Computed values

Calculations on C interstitial at the (103)[010] symmetric tilt GB in C11b WSi2 (one solute atom per 1.00 nm²) with RPBE (remark: not checked against measurements) yield a segregation energy of the most favorable segregation site, with respect to an interstitial site in bulk WSi2 (negative for binding) of -2.61 eV.